[PBEsol] Co₃Ni₂RuTa₂ in Cmmm: longitudinal sound speed in the polycrystalline material = 5.823 km s⁻¹, S-wave velocity of the polycrystalline material = 3.203 km s⁻¹, Debye temperature derived from elastic moduli = 461.8 K
[PBEsol] AgCu₃Pd₂ in I4/mmm, I4/mmm-type order, 67% pairs of dissimilar atoms: longitudinal sound speed in the polycrystalline material = 4.641 km s⁻¹, S-wave velocity of the polycrystalline material = 2.060 km s⁻¹, Debye temperature derived from elastic moduli = 292.2 K
[MEAM (force field)] CrMn₃ in Pm-3m: longitudinal sound speed in the polycrystalline material = 5.271 km s⁻¹, S-wave velocity of the polycrystalline material = 2.368 km s⁻¹, Debye temperature derived from elastic moduli = 343.1 K
[SevenNet-0 (machine-learned potential)] OSiTi₃ in Pm-3m: longitudinal sound speed in the polycrystalline material = 6.051 km s⁻¹, S-wave velocity of the polycrystalline material = 3.292 km s⁻¹, Debye temperature derived from elastic moduli = 466.5 K
[PBEsol] Ni₃RuY₄ in I4/mmm, I4/mmm-type order, 50% pairs of dissimilar atoms: longitudinal sound speed in the polycrystalline material = 4.665 km s⁻¹, S-wave velocity of the polycrystalline material = 2.359 km s⁻¹, Debye temperature derived from elastic moduli = 297.0 K
[SevenNet-l3i5 (machine-learned potential)] NaLi3Ta4O12 in Im-3: longitudinal sound speed in the polycrystalline material = 5.981 km s⁻¹, S-wave velocity of the polycrystalline material = 3.643 km s⁻¹, Debye temperature derived from elastic moduli = 535.7 K
[r2SCAN] FePd₂Rh in P4/mmm: longitudinal sound speed in the polycrystalline material = 5.388 km s⁻¹, S-wave velocity of the polycrystalline material = 2.811 km s⁻¹, Debye temperature derived from elastic moduli = 387.1 K
[MACE-MPA-0 (machine-learned potential)] antiperovskite tetracobalt nitride: longitudinal sound speed in the polycrystalline material = 6.553 km s⁻¹, S-wave velocity of the polycrystalline material = 3.604 km s⁻¹, Debye temperature derived from elastic moduli = 553.8 K
[PET-OMat-S (machine-learned potential)] Na2LiVH6 in Fm-3m: longitudinal sound speed in the polycrystalline material = 6.166 km s⁻¹, S-wave velocity of the polycrystalline material = 3.680 km s⁻¹, Debye temperature derived from elastic moduli = 555.8 K
[HSE06] RuY in R-3m: longitudinal sound speed in the polycrystalline material = 4.263 km s⁻¹, S-wave velocity of the polycrystalline material = 1.919 km s⁻¹, Debye temperature derived from elastic moduli = 236.7 K
[PET-MAD-S 1.6+D3(BJ) (machine-learned potential)] elpasolite Br₆Cs₂InNa: longitudinal sound speed in the polycrystalline material = 2.893 km s⁻¹, S-wave velocity of the polycrystalline material = 1.663 km s⁻¹, Debye temperature derived from elastic moduli = 170.2 K
[PBEsol] InNY₃ in Pm-3m: longitudinal sound speed in the polycrystalline material = 5.551 km s⁻¹, S-wave velocity of the polycrystalline material = 3.392 km s⁻¹, Debye temperature derived from elastic moduli = 400.6 K
[PET-OMat-S (machine-learned potential)] CeCs₂I₆ in Fm-3m: longitudinal sound speed in the polycrystalline material = 1.633 km s⁻¹, S-wave velocity of the polycrystalline material = 0.927 km s⁻¹, Debye temperature derived from elastic moduli = 82.94 K
[PBEsol] Cr2TaMoC4 in P2/m: longitudinal sound speed in the polycrystalline material = 7.665 km s⁻¹, S-wave velocity of the polycrystalline material = 4.393 km s⁻¹, Debye temperature derived from elastic moduli = 685.5 K
[r2SCAN+rVV10] tin selenide (SnSe) in P6₃/mmc: longitudinal sound speed in the polycrystalline material = 3.645 km s⁻¹, S-wave velocity of the polycrystalline material = 1.933 km s⁻¹, Debye temperature derived from elastic moduli = 213.9 K; vs observed: SnSe (Pnma): transverse speed of sound 1250 m/s, or 1.25 km/s (ultrasonic pulse echo); SnSe (phase not stated): Debye temperature 210 K (80 K); SnSe (α, Pnma): longitudinal speed of sound 2717 m/s
[SevenNet-l3i5 (machine-learned potential)] ordered Ba₀.₅Sr₀.₅HfO₃ in Fm-3m: longitudinal sound speed in the polycrystalline material = 6.132 km s⁻¹, S-wave velocity of the polycrystalline material = 3.554 km s⁻¹, Debye temperature derived from elastic moduli = 481.3 K